According to r2SCAN+rVV10, Ga₅CuTe₈ (P4̄2m, no. 111) has a bulk over shear modulus of 1.70, a longitudinal sound speed of 3.49 km/s, a transverse sound speed of 2.00 km/s, a mean sound speed of 2.22 km/s, a Debye temperature of 214 K and a minimum lattice thermal conductivity of 0.43 W/(m K).

At the r2SCAN level, GaZn₄Au₃Y₂ (P4̄m2, no. 115) shows a resistivity times mean free path along worst axis of 18.9 ×10⁻¹⁶ Ω m².